DFT results

1. hexagonal La₂O₃(0001) surface, bare, etch step *OH + *OH → *O + H2O(g) (H2O forming from OH and a neighbouring OH; once the site has reacted with 2 HF), simulation cell of 1.20 nm²: HSE06-D3(BJ)//r2SCAN+rVV10 (remark: not checked against measurements; a higher saddle may lie on the way; other bonds change too; the initial surface may have a lower form; the saddle covers only a later part of the step) E_a 0.76 eV, overall energy barrier (largest increase from any state to a subsequent one, including desorption) 1.28 eV
2. α-cristobalite SiO2(101) with 4.9 single silanols per nm², reaction In-O-H* + InMe3 → In-O-InMe2* + CH4 (next cycle's ligand exchange; following O-H* + InMe3 → O-InMe2* + CH4 and then O-InMe2* + H2O → O-InMe(OH)* + CH4 and then O-InMe(OH)* + H2O → O-In(OH)2* + CH4; the grafted In is bonded to one O and one OH of the surface), 1.63 nm² cell: rev-vdW-DF2//r2SCAN+rVV10 (remark: r2SCAN+rVV10 missed its lab check on barriers; the reference surface relaxed to a lower form; the starting fragment isn't quite the equation's) activation energy E_a measured from the adsorbed state 0.67 eV, E(TS) − E(separated reactants) -0.01 eV, overall energy barrier including desorption (largest rise from any state to a subsequent one) 0.67 eV
3. H/Ge(001)-(2×1), H-covered everywhere but the reaction site, reaction Ga(C2H5)3(g) → Ga(C2H5)2* + C2H5* (dissociative adsorption) at the two atoms of one dimer (bare Ge and bare Ge), A = 2.56 nm² per surface cell: RPBE//r2SCAN+rVV10 (remark: r2SCAN+rVV10 missed its lab check on barriers) E_a from the adsorbed state 0.52 eV, apparent barrier referenced to separated reactants 0.89 eV, reverse barrier 1.90 eV, energetic span of the reaction path (largest rise from any state to a later one) 0.89 eV
4. hydroxylated monoclinic HfO2(-111), with 2.3 terminal OH and 2.3 bridging OH per nm², reaction O-H* + SnBr4 → O-SnBr3* + HBr (first ligand exchange), 1.31 nm² cell: HSE06-D3(BJ)//r2SCAN+rVV10 (remark: r2SCAN+rVV10 missed its lab check on barriers; a lower path may exist) activation energy from an intermediate 1.20 eV, E(TS) − E(separated reactants) -0.95 eV, activation energy of the back reaction from an intermediate 1.35 eV, overall energy barrier including desorption (largest rise from any state to a subsequent one) 1.62 eV